Simulation summary

Task: estimate the r2SCAN+rVV10 result for substitutional Hf on the N site (Hf_N) in freestanding monolayer h-BN (remark: the same atoms are lower as another defect; the conduction band edge is a weakly bound state; such values missed their lab check).
Answer: transition level below conduction band (+1/0) 4.32 eV and transition level below conduction band (0/-1) 1.74 eV

Task: estimate the RPBE at r2SCAN's lattice result for a Ge–O defect pair (Ge_C–O_C) in diamond (C) (charge 0, Cs symmetry, atom: the defect's O, with 2 C and 1 Ge as neighbours).
Answer: single-atom (Einstein) wavenumber (stiffest axis, with all other atoms held) 866 cm-1

Task: estimate the ωB97X-D3(BJ) result for an intermediate of the gas-phase ligand exchange Pt(CH3)2(cod) + SiH2I2 → Pt(CH3)(cod)I + SiH2ICH3 (singlet, whose only reacting bonds are the old Pt-C and the new Pt-I; cod: 1,5-cyclooctadiene).
Answer: Pt-C distance (bond that the reaction breaks) 2.06 Å, Pt-C Mayer bond order (bond that the reaction breaks) 1.01, Si-I distance (bond that the reaction breaks) 3.06 Å, Si-I Mayer bond order (bond that the reaction breaks) 0.23, Pt-I distance (bond that the reaction forms) 2.72 Å and Pt-I Mayer bond order (bond that the reaction forms) 0.66

Task: estimate the HSE06-D3(BJ) on r2SCAN+rVV10 geometries result for a parallel bilayer of CdI2-type ZnBr2 on ZrS2 in AbC BcA stacking (sites lettered from the bottom, anions in capitals, strained to a common lattice) (remark: not checked against measurements; sensitive to the layer spacing, which this method didn't relax).
Answer: energy relative to AbC AbC stacking 13.56 meV per unit cell

Q: What does HSE give for a Hf–vacancy defect pair (Hf_In–V_Ga) in monoclinic InGaZnO4 in No. 10 (cation-ordered model, 6-fold O-coordinated In site, mean neighbour distance 2.19 Å, spin moment 1 μB at charge +1 and 2 μB at charge 0, higher-energy local minimum at charge +1) (remark: may be a broken-symmetry spin state; one charge is never the lowest (negative U); such values missed their lab check)?
A: The effective phonon energy (charge +1, along the +1/0 configuration coordinate) is 25 meV, the relaxation energy (charge 0, from the geometry of charge +1) is 1.05 eV, the Huang Rhys factor (charge 0, from the geometry of charge +1) is 31, the effective phonon energy (charge 0, along the +1/0 configuration coordinate) is 28 meV and the emission width at 0 K (electron capture at charge +1) is 0.46 eV.

Task: estimate the r2SCAN + transition-state theory result for interstitial oxygen in amorphous indium gallium zinc oxide (In:Ga:Zn = 2:3:1) (site average) (remark: a learned potential made the glass; not checked against measurements; it may sooner change its charge at some sites; a lower hop is often missed).
Answer: log10 of the lowest-barrier hop's rate per second (charge -2, the spare oxide ion moves on, at 100 °C) 1.4, log10 of the lowest-barrier hop's rate per second (charge -2, the spare oxide ion moves on, at 250 °C) 4.7 and log10 of the lowest-barrier hop's rate per second (charge -2, the spare oxide ion moves on, at 400 °C) 6.5

Q: What does r²SCAN give for cubic Cu in No. 225 ([211] tensile deformation with full transverse and shear relaxation) (remark: past the first instability in r2SCAN)?
A: The lowest phonon frequency (over a small supercell's wavevectors without the translations, negative if imaginary, at 10% tensile strain) is 1.51 THz and the lowest phonon frequency (over a small supercell's wavevectors without the translations, negative if imaginary, at 15% tensile strain) is -1.35 THz.

Task: estimate the r2SCAN+rVV10 result for a neutral S atom on C's site in H-covered diamond(110) (1.07 nm² cell) (remark: a carrier lies partly on the slab's underside; the dopant has lost some of that site's bonds; the reference's carrier lies at the surface, so it depends on that one's depth).
Answer: Bader charge of the S atom (in the second atomic layer) 0.52 e

Task: estimate the r²SCAN result for F bound to the Zr vacancy in hexagonal ZrB2 in No. 191 (F coordinated by 1 B).
Answer: Bader charge of F -0.85 e and Bader volume of F 9.3 Å³

Task: estimate the r2SCAN molecular dynamics result for the recoil ejection of GeCl from the surface of initially clean asymmetric-dimer Ge(100)-p(2×2) with Cl added to a coverage of 3.1 × 10¹⁴ atoms/cm² (single 6.1 eV recoil event, entire GeCl fragment knocked perpendicularly away from the surface, initially held by 3 Ge–Ge bonds with its Ge atom 2.03 Å lower than the highest atom, lateral cell area 1.28 nm², 0 K).
Answer: gain in potential energy (at 185.32 fs) 4.65 eV and gain in potential energy (at 238.91 fs) 4.87 eV

Task: estimate the ωB97M-V//ωB97X-D3(BJ) result for gaseous CoCp(CO)(NMe3) (name: carbonyl(cyclopentadienyl)(trimethylamine)cobalt) (remark: a ground state's spin is unsure).
Answer: electronic energy of the singlet relative to the triplet 0.13 eV

Q: What does r2SCAN on HSE06 geometries give for a Ge–S defect pair (Ge_Si–S_Si) in diamond cubic Si in No. 227 (charge +1, spin 1/2, about C3v symmetry, nucleus: Si with 4 Si at 2.35 to 2.36 Å, 3.87 Å from the atom with the most spin, mean of 6 alike)?
A: The net spin on the atom (in its Voronoi cell) is 0.007 electrons.